ordered Hf0.75Ti0.25S2 (space group P2/m) | SevenNet-l3i5+D3(BJ) (machine-learned potential) | atomic volume: 20.8 Å³ per atom
Au2Cu2In3Sn (space group Pmm2), ε_biax = -2% in the (010) plane | GGA-PBE | atomic volume: 20.3 Å³ per atom
Ru2Co (space group Fmmm) | GGA-PBEsol | atomic volume: 12.9 Å³ per atom
CuZnH2 (space group P4/mmm) | PET-OMAD-S (machine-learned potential) | atomic volume: 8.1 Å³ per atom